Calculated properties

* neutral complex [Ru(CH2N5)(OH)(H2O)4] in water, octahedral, singlet, ligand bound by 1 ring N; ligand, in any protonation state: 5-aminotetrazolate: ωB97M-V/SMD//B3LYP-D4 with no outer waters Ru partial atomic charge (IAO) 0.85 e, intrinsic atomic orbital charge on the 5-aminotetrazolate ligand -0.67 e, IAO group charge averaged over the water ligands 0.13 e, OH ligand charge (IAO) -0.69 e, partial charge on the most positive H atom from intrinsic atomic orbital analysis 0.430 e